DFT results

| Crystal | Symmetry | Theory | Result |
|---|---|---|---|
| lithium iron tin oxide (Li₃Fe₂SnO₆) | No. 2 | r2SCAN+U | magnetic moment 0.00 μ_B/atom |
| magnesium aluminum telluride (MgAl₂Te₄) | No. 111 | r2SCAN+rVV10 | formation energy per atom -0.67 eV per atom |
| Sb2O5 | C2/c | HSE06 hybrid DFT | calculated minimum direct band gap 2.36 eV |
| cobalt iron oxide (CoFe₃O₆) | No. 146 | r2SCAN+U | calculated band gap Eg 1.93 eV |
| intermetallic Y₆Co₂Bi | No. 71 | r2SCAN+rVV10 | maximum atomic magnetic moment μ_max 1.18 μ_B; volume magnetization μ0M 0.04 T; absolute spin polarisation at the Fermi level 46 %; FM stabilisation energy against the most favourable competing order 5 meV per magnetic atom |
| cesium mercury palladium chloride (Cs₂HgPdCl₆) | No. 123 | r2SCAN+rVV10 | magnetic moment 0.00 μ_B/atom |
| calcium cobalt hydride (Ca₂CoH₅) | No. 107 | r2SCAN meta-GGA | electronic contribution to the dielectric constant from r2SCAN 7.67 |
| vanadium fluoride (VF₄) | No. 139 | r2SCAN+U+rVV10 | magnetic moment 0.00 μ_B/atom |